The (001) surface of RbBeI3 (C2/m) (6.0 Å film) was studied in HISS, where its calculated band gap equals 5.38 eV.
CoCuAu4Sn8 (P-1) was studied in r2SCAN, where its calculated band gap equals 0.00 eV.
L21 TiMn2Al was studied in PBEsol+SOC (remark: doubtful), where its calculated band gap equals 0.00 eV.
The (010) facet of SrCF (C2/m, No. 12) (10.2 Å thick) was studied in PBEsol+D3(BJ), where its calculated band gap equals 3.25 eV.
Within HSE06, ZrGa2Al3 (C2/c, No. 15) is found to have a calculated band gap of 0.00 eV.
Within PBEsol, Ti3SnC (P4/mbm, No. 127) is found to have a calculated band gap of 0.00 eV.
Within PBEsol, AgHS (Ama2, No. 40) (remark: doubtful: it relaxed to a cell whose proportions differ from the given one's by over 8%) is found to have a calculated band gap of 1.04 eV.
Within PBEsol, FePd4Co3Pt (Cm) is found to have a calculated band gap of 0.00 eV.
The (100) facet of Pb3Sn2S4Se (I4mm, No. 107) (6.2 Å thick) was studied in HSE06 (remark: doubtful: the cells may differ in a second way, such as a distortion that only some of them made, so their differences needn't come from the stated change), where its calculated band gap equals 0.71 eV.
InBi (F-43m) was studied in HSE06, where its calculated band gap equals 0.00 eV.
Within LDA, the (11-20) surface of In2Al2P3As (P3m1) (10.1 Å film) is found to have a calculated band gap of 1.52 eV.
Within PBEsol, HfPtCuIn (F-43m) is found to have a calculated band gap of 0.00 eV.
Within mBEEF, Bi2In2STe5 (P2/m, No. 10) is found to have a calculated band gap of 0.00 eV.
Within r2SCAN, the (100) facet of Tl4InBr5 (I4/m, No. 87) (5.2 Å thick) is found to have a calculated band gap of 2.79 eV.
CdSr4O5 (C2/m, No. 12) was studied in HSE06, where its calculated band gap equals 3.90 eV.
Within HSE06, the (001) facet of FePt3Ga (C2/c, No. 15) (4.4 Å thick) is found to have a calculated band gap of 0.00 eV.
A slab model of the (010) surface of W5Ag (thickness ≈ 14 Å, indexed as {100} in the underlying cubic cell) was studied in HSE06, where its calculated band gap equals 0.00 eV.
The (100) facet of KNaCdSnS4 (I-4, No. 82) (13.9 Å thick) was studied in HSE06, where its calculated band gap equals 2.94 eV.
The (010) facet of Y6CSe5 (C2/m, No. 12) (11.9 Å thick) was studied in HSE06, where its calculated band gap equals 0.00 eV.
MgSc6Ir5 (Immm, No. 71) was studied in PBEsol, where its calculated band gap equals 0.00 eV.
The (10-10) facet of La2Rh3Zn (P63/mmc, No. 194) (14.5 Å thick) was studied in HSE06, where its calculated band gap equals 0.00 eV.
Pt2TeSe (P-6m2) was studied in PBEsol, where its calculated band gap equals 0.00 eV.
The (11-20) facet of KScSeTe (R3m, No. 160) (8.2 Å thick) was studied in HSE06, where its calculated band gap equals 2.41 eV.
Within r2SCAN, the (010) surface of CdZn2Te3 (Imm2) (6.6 Å film) is found to have a calculated band gap of 1.84 eV.